Computed values

transition-state theory on rev-vdW-DF2//r²SCAN+rVV10 predicts that the etch step (*O)3Si(CH3) + HF(g) → (*O)2SiF(CH3) + *OH (HF breaking the Si-O back bond) on hydroxylated α-cristobalite SiO2(101) (4.9 OH/nm², single silanols) (1.63 nm² cell) (remark: r2SCAN+rVV10 missed its lab check on barriers) has a common logarithm of the rate in s⁻¹ per empty site for crossing the barrier from the gas at 1 Torr and 25 °C of -13.4, a common logarithm of the rate in s⁻¹ per empty site for crossing the barrier from the gas at 1 Torr and 250 °C of -6.7, a common logarithm of the rate in s⁻¹ per empty site for crossing the barrier from the gas at 1 Torr and 600 °C of -3.0, a decadic logarithm of the barrier-crossing rate constant in s⁻¹ from the adsorbed state at 25 °C of -12.3, a decadic logarithm of the barrier-crossing rate constant in s⁻¹ from the adsorbed state at 250 °C of -1.8 and a decadic logarithm of the barrier-crossing rate constant in s⁻¹ from the adsorbed state at 600 °C of 3.8. transition-state theory on HSE06-D3(BJ)//r²SCAN+rVV10 with a CCSD(T) cluster correction gives the reaction GeH3Cl(g) → GeH3* + Cl* (dissociative adsorption) at two bonded surface atoms (bare Si and bare Si) on Si(110) surface with its remaining dangling bonds terminated by H (1.25 nm² cell) (remark: r2SCAN+rVV10 missed its lab check on barriers) a lg(r/s⁻¹) per free surface site, gas → TS, 1 Torr, 400 °C of 3.7, a lg(r/s⁻¹) per free surface site, gas → TS, 1 Torr, 600 °C of 3.3, a lg(r/s⁻¹) per free surface site, gas → TS, 1 Torr, 800 °C of 3.0, a lg(r/s⁻¹) per free surface site, gas → TS, 1 Torr, 1000 °C of 2.9, a log k (base 10, s⁻¹) referenced to the adsorbed state, T = 400 °C of 11.1 and a log k (base 10, s⁻¹) referenced to the adsorbed state, T = 600 °C of 11.4.